According to PBEsol on HSE06 geometries, N_C-Si_C in 4H-carborundum (space group No. 186) (4H polytype, charge 0, spin 1/2, on the hexagonal site of C and the quasi-cubic site of C, about Cs symmetry, nucleus: C with 4 Si at 1.85 to 1.89 Å, 1.87 Å from the atom with the most spin, mean of 2 alike) (remark: this charge is never the stable one) has a carbon-13 contact hyperfine coupling of 17.6 MHz, a b(¹³C) (where A∥ = a + 2b) of 1.97 MHz and a Voronoi spin population of the atom of 0.028 electrons.
At the DD-PBE0 on HSE06 geometries level, Ag on C's site in C (space group Fd-3m) (charge +2, spin 1/2, about C3v symmetry, nucleus: C with 4 C at 1.53 to 1.56 Å, 2.55 Å from the atom with the most spin, mean of 6 alike) shows a carbon-13 contact hyperfine coupling of 5.37 MHz, a b(¹³C) (where A∥ = a + 2b) of 1.33 MHz and a Voronoi spin population of the atom of 0.009 electrons.
At the PBEsol on HSE06 geometries level, C_O-Ga_Hf in HfZrO4 (hafnium zirconate) (space group No. 7) (polar orthorhombic phase, Hf and Zr in alternate (001) planes, charge 0, spin 1/2, on the O site with 2 Hf and 1 Zr at a mean 2.11 Å, about C1 symmetry, nucleus: C with 1 O at 1.44 Å, 1 Ga at 1.90 Å and 1 Zr at 2.31 Å, part of the defect and with the most spin) (remark: this charge is never the stable one) shows a carbon-13 contact hyperfine coupling of 70.7 MHz, a b(¹³C) (where A∥ = a + 2b) of 63.9 MHz and a Voronoi spin population of the atom of 0.700 electrons.
At the DD-PBE0 on HSE06 geometries level, C_Si-Li_i in α-quartz silicon(IV) oxide (space group No. 154) (charge 0, spin 1/2, about C1 symmetry, nucleus: C with 3 O at 1.32 to 1.40 Å, part of the defect and with the most spin) shows a carbon-13 contact hyperfine coupling of 493 MHz, a b(¹³C) (where A∥ = a + 2b) of 74.5 MHz and a Voronoi spin population of the atom of 0.692 electrons.
According to r2SCAN on HSE06 geometries, C_O-Y_Al in α-aluminium oxide (charge +1, spin 1/2, about C1 symmetry, nucleus: C with 1 O at 1.54 Å, 3 Al at 1.98 to 2.10 Å and 1 Y at 2.49 Å, part of the defect and with the most spin) (remark: a lower, rearranged state exists; in a test radical the isotropic part was over 25% off the all-electron value) has a carbon-13 contact hyperfine coupling of 137 MHz and a b(¹³C) (where A∥ = a + 2b) of 73.3 MHz.